{"compound": "MgF2(110) surface", "system": "ligand transfer F* + AlCl(CH3)2 → CH3* + AlFCl(CH3), which hands CH3 to a top Mg atom (originally bonded to 5 F; already with 1 CH3 in place of as many F), 1.58 nm² cell", "method": "ωB97M-V//r²SCAN+rVV10", "remark": "not checked against measurements; the ligand ends on another atom", "E_rxn, isolated reactants to isolated products [eV]": 1.01}
{"compound": "amorphous In-Ga-Zn-O (In:Ga:Zn = 5:1:3)", "system": "Zn atom (neighbours O at 2.08, 2.09, 2.13, 2.27 and 2.33 Å; H at 1.73 Å; nearest metal In at 2.88 Å; 1.73 Å from the defect) at two interstitial H from a split H2 (charge 0; as one H on metal and a hydroxyl; the metals nearest to either H are Zn at 1.7 Å, Zn at 2.0 Å, In at 2.5 Å, In at 2.6 Å and In at 2.6 Å)", "method": "HSE06 on r²SCAN geometries", "remark": "such values missed their lab check; a learned potential made the glass", "C_Q(⁶⁷Zn) [MHz]": -13.0, "electric-field-gradient (EFG) asymmetry η": 0.29}
{"compound": "N(CH3)2 ligand loss, Al(N(CH3)2)F2* → AlF2* + N(CH3)2*, on the Al/Ru-terminated (110) face of RuAl", "method": "RPBE//rev-vdW-DF2", "transition-state energy relative to the adsorbed reactant [eV]": 0.71, "apparent activation barrier, referenced to the gas-phase reactant [eV]": -0.39}
{"compound": "silicon dangling bond with one germanium and two silicon neighbors close to the interface of nitrided SiO2 on Si0.75Ge0.25(110) coherently strained to silicon", "system": "0.6 Å into the Si0.75Ge0.25 from interface 1, total charge 0, reaction: Si• + H2 → Si-H + H", "method": "HISS", "remark": "one path at one site in one model; an end point may not be fully relaxed; the same calculation in HSE06 missed its lab check", "reaction energy at infinite separation of reactants and products [eV]": 1.04}